First-principles data

## scandium(III) telluride (Sc2Te3) in Fddd
r2SCAN+rVV10 results
√⟨u²⟩ per Cartesian component for Sc at 298 K: 0.105 Å
√⟨u²⟩ per Cartesian component for Te at 298 K: 0.100 Å

## Mn1 Te3 Zr1 in P2_1/m
r2SCAN+rVV10 results
√⟨u²⟩ per Cartesian component for Mn at 298 K: 0.118 Å
√⟨u²⟩ per Cartesian component for Zr at 298 K: 0.083 Å
√⟨u²⟩ per Cartesian component for Te at 298 K: 0.094 Å

## Mn1 Nd4 O1 Se6 in P6_3mc
r²SCAN results
√⟨u²⟩ per Cartesian component for Nd at 298 K: 0.117 Å
√⟨u²⟩ per Cartesian component for Mn at 298 K: 0.118 Å
√⟨u²⟩ per Cartesian component for O at 298 K: 0.088 Å
√⟨u²⟩ per Cartesian component for Se at 298 K: 0.107 Å

## N4 P2 Sn1 in Cmm2
r²SCAN results
√⟨u²⟩ per Cartesian component for Sn at 298 K: 0.076 Å
√⟨u²⟩ per Cartesian component for P at 298 K: 0.057 Å
√⟨u²⟩ per Cartesian component for N at 298 K: 0.073 Å

## Ca4ZnO5 in I4
r²SCAN results
√⟨u²⟩ per Cartesian component for Ca at 298 K: 0.072 Å
√⟨u²⟩ per Cartesian component for Zn at 298 K: 0.107 Å
√⟨u²⟩ per Cartesian component for O at 298 K: 0.084 Å

## Li5GaO4 in Pbca
r²SCAN results
√⟨u²⟩ per Cartesian component for Li at 298 K: 0.102 Å
√⟨u²⟩ per Cartesian component for Ga at 298 K: 0.069 Å
√⟨u²⟩ per Cartesian component for O at 298 K: 0.080 Å

## A-type yttrium oxide
r²SCAN results
√⟨u²⟩ per Cartesian component for Y at 298 K: 0.071 Å
√⟨u²⟩ per Cartesian component for O at 298 K: 0.087 Å

## chromium metaphosphate (CrP3O9) in P2_1/c
r2SCAN+U results
√⟨u²⟩ per Cartesian component for Cr at 298 K: 0.070 Å
√⟨u²⟩ per Cartesian component for P at 298 K: 0.079 Å
√⟨u²⟩ per Cartesian component for O at 298 K: 0.108 Å